Simulation summary

formula  method  thermodynamically stable charge state with the Fermi level at mid-gap [e]
Re substituting for Mo in an isolated 2H-MoS2 monolayer biaxially compressed by 2%  rev-vdW-DF2  1